Calculated properties

- MgCl2·H2O (Pnma): r²SCAN+rVV10 elastic constant C44 6.4 GPa, elastic constant C55 10.7 GPa, elastic constant C66 0.8 GPa
- rhombohedral HfRh4Zn3 (R-3m, No. 166): r²SCAN elastic constant C11 308 GPa, elastic constant C12 148 GPa, elastic constant C13 128 GPa, elastic constant C33 338 GPa, elastic constant C44 66.4 GPa, elastic constant C14 -19.4 GPa
- monoclinic Pr2Br5 (P21/m, No. 11): r²SCAN+rVV10 elastic constant C44 21.5 GPa, elastic constant C55 19.4 GPa, elastic constant C66 17.9 GPa, elastic constant C15 -4.0 GPa, elastic constant C25 -3.2 GPa, elastic constant C35 -10.5 GPa
- Bi2Ge2Se5 (P-3m1): r²SCAN+rVV10 elastic constant C11 97.5 GPa, elastic constant C12 23.6 GPa, elastic constant C13 22.9 GPa, elastic constant C33 48.8 GPa, elastic constant C44 24.2 GPa, elastic constant C14 -10.7 GPa
- monoclinic CsLa(SO4)2 (P21/c, No. 14): r²SCAN elastic constant C11 37.5 GPa, elastic constant C12 17.9 GPa, elastic constant C13 22.8 GPa, elastic constant C22 64.8 GPa, elastic constant C23 30.1 GPa, elastic constant C33 56.1 GPa
- orthorhombic La3Rh (Cmcm, No. 63): r²SCAN elastic constant C44 12.6 GPa, elastic constant C55 14.8 GPa, elastic constant C66 11.9 GPa
- CrPd6Ga (P4/mmm): r²SCAN elastic constant C11 209 GPa, elastic constant C12 152 GPa, elastic constant C13 154 GPa, elastic constant C33 208 GPa, elastic constant C44 81.4 GPa, elastic constant C66 79.4 GPa
- Mo4FeB3 (I4/mcm): r²SCAN elastic constant C11 487 GPa, elastic constant C12 153 GPa, elastic constant C13 235 GPa, elastic constant C33 463 GPa, elastic constant C44 198 GPa, elastic constant C66 166 GPa
- monoclinic ZrI4 (C2/c, No. 15): r²SCAN+rVV10 elastic constant C11 18.5 GPa, elastic constant C12 6.8 GPa, elastic constant C13 10.4 GPa, elastic constant C22 18.1 GPa, elastic constant C23 9.7 GPa, elastic constant C33 18.8 GPa
- RbHfF5 (Cmce): r²SCAN elastic constant C44 68.6 GPa, elastic constant C55 0.0 GPa, elastic constant C66 -0.1 GPa
- orthorhombic RbPbI3 (Pnma, No. 62): r²SCAN+rVV10 elastic constant C44 9.4 GPa, elastic constant C55 6.8 GPa, elastic constant C66 13.3 GPa
- AgIn(SO4)2 (R-3): r²SCAN elastic constant C11 95.4 GPa, elastic constant C12 42.9 GPa, elastic constant C13 30.4 GPa, elastic constant C33 44.0 GPa, elastic constant C44 29.1 GPa, elastic constant C14 2.2 GPa
- Zr3Ni4Ge4 (Immm): r²SCAN elastic constant C44 93.3 GPa, elastic constant C55 89.2 GPa, elastic constant C66 115 GPa
- HfZrNi2 (Amm2): r²SCAN elastic constant C11 223 GPa, elastic constant C12 135 GPa, elastic constant C13 129 GPa, elastic constant C22 207 GPa, elastic constant C23 106 GPa, elastic constant C33 227 GPa
- monoclinic UH8C14O6 (C2/m, No. 12): r²SCAN+rVV10 (remark: elastically unstable) elastic constant C46 -0.3 GPa
- orthorhombic Sc2AuS (Cmcm, No. 63): r²SCAN elastic constant C11 142 GPa, elastic constant C12 52.0 GPa, elastic constant C13 101 GPa, elastic constant C22 207 GPa, elastic constant C23 82.2 GPa, elastic constant C33 144 GPa
- Cu9Ti2O6(B2O5)2(BO3)2 (P-1): r²SCAN elastic constant C11 84.9 GPa, elastic constant C12 58.2 GPa, elastic constant C13 75.1 GPa, elastic constant C22 227 GPa, elastic constant C23 79.2 GPa, elastic constant C33 192 GPa
- monoclinic C16H14CaN2O4 (C2/c, No. 15): r²SCAN+rVV10 elastic constant C46 3.7 GPa
- CdSiP2 chalcopyrite: r²SCAN elastic constant C11 127 GPa, elastic constant C12 58.6 GPa, elastic constant C13 66.9 GPa, elastic constant C33 109 GPa, elastic constant C44 57.9 GPa, elastic constant C66 54.0 GPa
- Lu4Zr3O12 (P-1): r²SCAN elastic constant C44 90.2 GPa, elastic constant C55 93.0 GPa, elastic constant C66 99.6 GPa, elastic constant C14 -10.5 GPa, elastic constant C15 3.8 GPa, elastic constant C16 -0.9 GPa
- triclinic C14H26AuF6N10Ni2O4P (P-1, No. 2): r²SCAN+rVV10 elastic constant C44 9.2 GPa, elastic constant C55 10.5 GPa, elastic constant C66 7.7 GPa, elastic constant C14 0.7 GPa, elastic constant C15 1.6 GPa, elastic constant C16 3.0 GPa
- SrMn2O6 (P-31m): r²SCAN+U elastic constant C11 201 GPa, elastic constant C12 125 GPa, elastic constant C13 60.4 GPa, elastic constant C33 115 GPa, elastic constant C44 39.0 GPa, elastic constant C15 24.3 GPa
- Ca2CoSn8 (P4/mmm): r²SCAN elastic constant C11 78.2 GPa, elastic constant C12 43.4 GPa, elastic constant C13 35.0 GPa, elastic constant C33 86.2 GPa, elastic constant C44 24.1 GPa, elastic constant C66 38.2 GPa
- triclinic ZnInAlTe2Se2 (P1, No. 1): r²SCAN+rVV10 elastic constant C44 28.5 GPa, elastic constant C55 27.6 GPa, elastic constant C66 33.9 GPa, elastic constant C14 0.8 GPa, elastic constant C15 -0.9 GPa, elastic constant C16 -1.1 GPa